First-principles data

| Formula | Space group | Case | Theory | Isotropic surface stress f (tensile positive) [N/m] |
|---|---|---|---|---|
| La2PtAs2 | P63/mmc | (10-10) surface, ending in As (out of La2As) over 2 La (out of La2As) and Pt2As2 | r2SCAN+rVV10 | 1.0 |
| HfZrN2(10-11) | P63/mmc, no. 194 | half a layer of Hf termination above Zr | r²SCAN | 2.3 |
| HfZr2N(010) | Cmc21, no. 36 | Zr termination above Hf | r²SCAN | 1.8 |
| Ag3BiCd2O6(001) | C2/m, no. 12 | half a layer of Ag termination above 3 O | r²SCAN | 0.0 |
| HgSnSe | Cmme | (010) surface, ending in half a plane of Hg over SnSe | r2SCAN+rVV10 | -0.2 |
| NpAu2Si2(103) | I4/mmm, no. 139 | Au termination above Si | r²SCAN | 1.1 |
| FeIr3(110) | Pm-3m, no. 221 | half a layer of Ir termination above FeIr | r²SCAN | 2.1 |
| YMgZn(10-10) | P-62m, no. 189 | Y termination above Zn | r²SCAN | 0.2 |
| K2MoO3S(20-1) | C2/m, no. 12 | K termination above KOS | r²SCAN | 0.1 |
| GdAl2 | Fd-3m | (100) surface, ending in half a plane of Gd over 2 Al | r²SCAN | 1.1 |
| Li2TaO3(001) | Immm, no. 71 | Li termination above O | r²SCAN | -0.6 |
| NbMoO4(010) | Cmmm, no. 65 | O termination above NbMoO2 | r2SCAN+U | 0.5 |
| Cd3BeS4 | I-42m | (102) surface, ending in S over Cd3BeS2 | r²SCAN | 0.1 |
| Ca2Pd2Ge(010) | Fdd2, no. 43 | half a layer of Ge termination above Ca | r²SCAN | 1.1 |
| Pr2BiO2(103) | I4/mmm, no. 139 | O termination above Pr2Bi | r²SCAN | 1.5 |
| Zr10Al6O(10-10) | P-31m, no. 162 | 2 Al termination above 2 Zr | r²SCAN | 2.6 |
| trigonal Ge2Sb2Te5(01-11) | - | Te termination above Ge | r2SCAN+rVV10 | 0.6 |
| RhAsO4 | I41md | (110) surface, ending in 2 O over RhAs | r²SCAN | 2.2 |
| CrCoSi(001) | Pnma, no. 62 | Cr termination above Si | r²SCAN | -0.3 |
| Sc4Rh2Pd | R-3m | (10-11) surface, ending in Sc over Rh, Sc and Pd | r²SCAN | 0.4 |
| YAlSi2(0001) | P-3m1, no. 164 | Al termination above Si | r²SCAN | 0.7 |
| hexagonal MnPtGa(10-10) | P63/mmc, no. 194 | half a layer of Mn termination above PtGa | r²SCAN | 1.5 |
| TiRuRhGa | F-43m | (100) surface, ending in half a plane of RuRh over TiGa | r²SCAN | 2.5 |
| Pt5Al3(041) | Pbam, no. 55 | Pt2Al termination above PtAl | r²SCAN | 3.8 |